compound; symmetry; system; method; remark; result
HfZrO₄; Cmmm; Hf-site La (La_Hf); DD-RSH-CAM; "a lower state may be missing; this method missed its lab check on levels"; "zero phonon line (electron capture at charge 0) 5.06 eV; relaxation energy (electron capture at charge 0) 1.63 eV; mean phonon energy (electron capture at charge 0) 48 meV; lower bound on the Huang Rhys factor (electron capture at charge 0) 33.9; classical barrier to nonradiative capture (electron capture at charge 0) 1.82 eV; emission peak if radiative (electron capture at charge 0) 3.44 eV"
2H-MoS2; P63/mmc; Hf on Mo's site; HSE06; -; "zero phonon line (hole capture at charge -2) 0.73 eV; relaxation energy (hole capture at charge -2) 0.02 eV; emission peak if radiative (hole capture at charge -2) 0.71 eV; emission width at 300 K (hole capture at charge -2) 0.08 eV"
beta-Si3N4; P63/m; In on Si's site; r2SCAN with HSE06 band edges + a polaron self-interaction correction; this method missed its lab check on levels; "zero phonon line (electron capture at charge 0) 4.73 eV; relaxation energy (electron capture at charge 0) 0.77 eV; mean phonon energy (electron capture at charge 0) 88 meV; lower bound on the Huang Rhys factor (electron capture at charge 0) 8.8; classical barrier to nonradiative capture (electron capture at charge 0) 5.04 eV; emission width at 300 K (electron capture at charge 0) 0.64 eV"
3C-SiC; F-43m; In on C's site; DD-RSH-CAM; this method missed its lab check on levels; "zero phonon line (hole capture at charge -1) 2.19 eV; relaxation energy (hole capture at charge -1) 0.32 eV; mean phonon energy (hole capture at charge -1) 73 meV; lower bound on the Huang Rhys factor (hole capture at charge -1) 4.4; classical barrier to nonradiative capture (hole capture at charge -1) 2.75 eV; emission peak if radiative (hole capture at charge -1) 1.87 eV"